Task: estimate the r2SCAN result for TbBi2O4Br [P4/mmm] (remark: 4f levels left out).
Answer: theoretical band gap 1.8 eV

Task: estimate the r2SCAN result for lanthanum hexaboride [Pm3̄m, no. 221].
Answer: rigidity modulus 141 GPa and Young's modulus of elasticity 335 GPa
Experiment gives LaB6 (Pm-3m) a Young's modulus of 400 GPa.